ScAl2N3 (P63mc), +2.25% shear strain between [1-100] and [11-20] by DFT-PBE → strain energy 1.720 meV per atom, σ$_{shear}$ 2.055 GPa